Simulation summary

- HgMg3Te2Se2 (Cmm2): WC (remark: doubtful: it includes the strain energy of another functional's geometry) E_mix (ref. HgMg3Se4 and HgMg3Te4, both P-43m) 13.22 meV atom⁻¹